DFT results

- trivalent Si center back-bonded to two Si atoms and one O atom near the Si(001)/HfSiO4 interface, 0.6 Å into the Si from interface 2, the lower (001) face of Si against HfSiO4, total charge 0, reaction: Si• + H2 → Si-H + H: LC-ωPBE (remark: one path at one site in one model; the released atom ends up bonded, not free; the same calculation in HSE06 missed its lab check) forward activation energy 1.08 eV, E_a,rev 1.66 eV, reaction energy (negative = exothermic) -0.58 eV
- near-interface C dangling bond with three Si back-bonds at SiO2 on both polar faces of 4H-SiC, in model 4, 0.8 Å into the 4H-SiC from interface 2, the C face, (000-1), of 4H-SiC against SiO2, total charge 0, reaction: C• + H2 → C-H + H: HISS (remark: one path at one site in one model; the reactants have a lower arrangement; the same calculation in HSE06 missed its lab check) forward activation energy 0.22 eV
- three-coordinated Si dangling-bond site (all three neighbours O) near the interface of SiO2 on a Si(001) substrate, interface model 2, 2.6 Å into the amorphous SiO2 from interface 1, total charge 0, reaction: Si• + NH3 → Si-NH2 + H: r²SCAN (remark: one path at one site in one model; the released atom ends up bonded, not free; an end point may not be fully relaxed; a higher saddle may be missing; more than one step, with one saddle converged; not checked against measurements) forward activation energy 0.55 eV
- an O vacancy near the interface of amorphous SiO2 on amorphous InGaZnO4 (model 2), 0.5 Å into the amorphous InGaZnO4 from interface 2, total charge +2, reaction: H in the O vacancy + H on a nearby anion → the vacancy + H2: HSE (remark: one path at one site in one model; an end point may not be fully relaxed; more than one step, with one saddle converged; not checked against measurements) forward activation energy 2.36 eV